Simulation summary

A Ga atom (bonded to 5 O; 3.85 Å from the defect) at an O vacancy holding two H (charge +2; as one H on metal and a hydroxyl; the missing O was bonded to 2 In, 1 Ga and 1 Zn; nearest metals Ga at 2.0 Å, In at 2.2 Å, Zn at 2.5 Å, In at 2.5 Å and Zn at 3.2 Å) in glassy InGaZnO4 was studied in LAK on r²SCAN geometries (remark: such values missed their lab check; a learned potential made the glass), where its gallium-71 quadrupolar coupling C_Q equals -15.7 MHz.
Within r²SCAN, a Ga atom (bonded to 4 O; 3.55 Å from the defect) at an O vacancy holding one H (charge +1; as H on metal; the missing O was bonded to 3 Ga; nearest metals Ga at 2.0 Å, Ga at 2.4 Å, Ga at 2.5 Å, Ga at 3.1 Å and Zn at 3.5 Å) in amorphous Ga-Zn-O with Ga:Zn = 5:1 (remark: such values missed their lab check; a learned potential made the glass) is found to have a gallium-71 quadrupolar coupling C_Q of 6.4 MHz and an electric field gradient asymmetry parameter of 0.33.
Within LAK on r²SCAN geometries, a Ga atom (bonded to 4 O at 1.82 to 1.89 Å) (the higher in coupling of 2 such) in a-InGaZnO (In:Ga:Zn = 1:3:2) (quenched sample no. 2, free of defects) (remark: such values missed their lab check; a learned potential made the glass) is found to have a gallium-71 quadrupolar coupling C_Q of 12.4 MHz.
Within HSE06 on r²SCAN geometries, a Ga atom (bonded to 4 O; 3.43 Å from the defect) at an O vacancy holding one H (charge +1; as H on metal; the missing O was bonded to 1 In and 3 Zn; nearest metals Zn at 1.9 Å, Zn at 1.9 Å, Zn at 1.9 Å, In at 2.4 Å and Zn at 3.4 Å) in a-InGaZnO (In:Ga:Zn = 1:1:4) (remark: such values missed their lab check; a learned potential made the glass) is found to have a gallium-71 quadrupolar coupling C_Q of -10.9 MHz.
Within LAK on r²SCAN geometries, a Ga atom (bonded to 5 O; 3.82 Å from the defect) at interstitial H (charge -1; as H on metal; nearest metals Ga at 1.6 Å, Ga at 2.6 Å, Ga at 3.1 Å, Ga at 3.2 Å and Ga at 3.3 Å) in amorphous In-Ga-O with In:Ga = 1:5 (remark: such values missed their lab check; a learned potential made the glass; usually not the lowest form at this charge) is found to have a gallium-71 quadrupolar coupling C_Q of 11.8 MHz.
A Ga atom (with a share of the trapped electrons; neighbours O at 1.83, 1.90 and 1.91 Å; nearest metal In at 2.64 Å; 2.0 Å from the defect) at an O vacancy (charge 0; the missing O was bonded to 3 In and 1 Ga; nearest metals In at 1.3 Å, Ga at 2.0 Å, In at 2.4 Å, In at 2.5 Å and Zn at 3.1 Å) in a-InGaZnO (In:Ga:Zn = 1:2:1) was studied in r²SCAN (remark: such values missed their lab check; a learned potential made the glass), where its gallium-71 quadrupolar coupling C_Q equals 18.5 MHz and its electric field gradient asymmetry parameter equals 0.41.
Within r²SCAN, a Ga atom (bonded to 4 O; 2.86 Å from the defect) at an O vacancy (charge +2; the missing O was bonded to 1 In, 2 Ga and 1 Zn; nearest metals Zn at 2.3 Å, In at 2.6 Å, Ga at 2.8 Å, Ga at 2.9 Å and Ga at 3.1 Å) in a-InGaZnO (In:Ga:Zn = 1:3:6) (remark: such values missed their lab check; a learned potential made the glass) is found to have a gallium-71 quadrupolar coupling C_Q of -20.0 MHz and an electric field gradient asymmetry parameter of 0.52.
Within LAK on r²SCAN geometries, a Ga atom (with a share of the trapped electrons; neighbours O at 1.86, 1.88 and 1.89 Å; nearest metal In at 2.74 Å; 1.31 Å from the defect) at an O vacancy holding one H (charge -1; as H on metal; the missing O was bonded to 3 In and 1 Ga; nearest metals Ga at 1.3 Å, In at 1.7 Å, In at 2.6 Å, In at 2.6 Å and In at 3.7 Å) in amorphous In-Ga-O with In:Ga = 3:1 (remark: such values missed their lab check; a learned potential made the glass; metals trap two of the electrons, and in HSE06 such forms are almost never as stable as charge +1) is found to have a gallium-71 quadrupolar coupling C_Q of 36.2 MHz and an electric field gradient asymmetry parameter of 0.27.
Within r²SCAN, a Ga atom (bonded to 4 O; 2.88 Å from the defect) at interstitial H (charge -1; as H on metal; nearest metals Ga at 1.6 Å, Ga at 1.9 Å, Ga at 2.8 Å, Ga at 2.9 Å and Ga at 2.9 Å) in glassy Ga2O3 (remark: such values missed their lab check; a learned potential made the glass; usually not the lowest form at this charge) is found to have a gallium-71 quadrupolar coupling C_Q of 13.6 MHz and an electric field gradient asymmetry parameter of 0.14.
Within LAK on r²SCAN geometries, a Ga atom (bonded to 4 O; 3.15 Å from the defect) at an O vacancy holding two H (charge +2; as one H on metal and a hydroxyl; the missing O was bonded to 3 In; nearest metals In at 2.1 Å, In at 2.5 Å, Zn at 2.8 Å, In at 2.9 Å and Zn at 3.4 Å) in a-InGaZnO (In:Ga:Zn = 4:2:3) (remark: such values missed their lab check; a learned potential made the glass) is found to have a gallium-71 quadrupolar coupling C_Q of -13.9 MHz.